Computed values

## aqueous [WO$_{2}$Cl(OH)$_{2}$(H$_{2}$O)]⁻ + e⁻ = [WOCl(OH)$_{4}$]²⁻
r2SCAN-D4/SMD//B3LYP-D4 with no outer waters and a literature proton hydration energy results
remark: the same calculation in ωB97M-V/SMD missed its lab check; the method's mean absolute error on like measurements is 0.26 V
standard reduction potential vs SHE: -1.59 V

## aqueous [TiF$_{2}$(OH)$_{2}$(H$_{2}$O)$_{2}$] + e⁻ = [TiF$_{2}$(OH)$_{2}$(H$_{2}$O)$_{2}$]⁻
r2SCAN-D4/SMD//B3LYP-D4 with no outer waters and a literature proton hydration energy results
remark: the same calculation in ωB97M-V/SMD missed its lab check; the method's mean absolute error on like measurements is 0.26 V
standard reduction potential vs SHE: -1.52 V

## the aqueous half-reaction [WOF2(OH)2]⁻ + H2O + e⁻ ⇌ [WF2(OH)4]²⁻
PBE0-D3(BJ)/SMD//B3LYP-D4 with no outer waters and a literature proton hydration energy results
remark: the same calculation in ωB97M-V/SMD missed its lab check; the method's mean absolute error on like measurements is 0.38 V
standard reduction potential vs SHE: -1.87 V

## the aqueous half-reaction [Cu(C10H8N2)(H2O)4]²⁺ + e⁻ ⇌ [Cu(C10H8N2)(H2O)2]⁺ + 2 H2O, ligand, in any protonation state: 2,2′-bipyridine
ωB97M-V/SMD//B3LYP-D4 with 12 explicit outer waters results
remark: the method's mean absolute error on like measurements is 0.19 V
standard reduction potential vs SHE: -0.06 V